DFT results

With the study of adsorption in HSE06+D4 (starting from r2SCAN's structures), we obtain for the cubic scandium(III) oxide(111) surface [Ia3̄] (slab: large) an adsorption energy of OH by HSE06+D4 of 1.17 eV.